Q: What does r2SCAN+D3(BJ) give for an As dopant on a Te site (site 2 of 2) in InTe (indium monotelluride) (R3m) (on 1 of 14 sublattice sites)?
A: The cell parameter a is 4.321 angstrom, the lattice constant c is 26.06 angstrom, the avg. dopant–NN distance (3 neighbors) is 2.615 angstrom and the relative change in volume per atom is -2.307 %.

Q: What does PBE give for Al substituting for Cd (site 1 of 5) in Cd5ZnSSe5 (Pm) (10% Al)?
A: The cell parameter a is 7.431 angstrom, the unit-cell parameter b is 4.268 angstrom, the lattice constant c is 10.54 angstrom, the avg. dopant–NN distance (4 neighbors) is 2.465 angstrom and the relative change in volume per atom is -0.648 %.

Q: What does PBE+D3(BJ) give for a nanosheet of ordered In$_{0.5}$Ga$_{0.5}$Se (R3m) (1 layer thick) (remark: doubtful)?
A: The ionization energy is 6.04 eV.

Q: What does PBEsol give for In2Al2Se3S3 (C2)?
A: The hole effective mass (harmonic mean over directions) is 0.602 mₑ and the energy of mixing ΔE$_{mix}$ (reference states: InAlS$_3$ and InAlSe$_3$, both in space group R32) is 7.847 meV atom⁻¹.

Task: estimate the MACE-MPA-0 (machine-learned potential) result for Si$_5$C$_3$Ge$_2$ (Cm).
Answer: volume per atom 13.9 Å³ per atom

Q: What does PBE give for ZrTiGe2 (Amm2)?
A: The E$_{form}$ is -0.52 eV per atom.

Q: What does LDA give for an In dopant on a Si site (site 2 of 2) in ordered Ge$_{0.5}$Si$_{2.5}$N$_4$ (I$\bar{4}$) (on 1 of 10 sublattice sites)?
A: The net spin magnetic moment per cell is 0.996 μB and the max. atomic spin moment m$_s$ is 0.110 μB.

Q: What does r2SCAN+D4 give for the (10$\bar{1}$0) Cd$_3$MgZn$_2$O$_6$ surface (P31m) (5.1 Å thin film) (remark: doubtful: it includes the strain energy of another functional's geometry)?
A: The γ$_{surf}$ is 1.03 J/m^2.